Calculated properties

Ir4AlB3 (No. 47); r2SCAN; shortest Ir–B bond length 2.11 angstrom; shortest Ir–Al bond length 2.71 angstrom
PrNiP (No. 194); r2SCAN; formation energy -1.23 eV/atom